Computed values

## IrSrBaO4 (space group Cmmm, no. 65)
r2SCAN meta-GGA results
remark: doubtful: the cells may be in different spin or electronic states, so their differences needn't come from the stated change
N(E) within ~0.4 eV of E_F: 0.451 states/eV per atom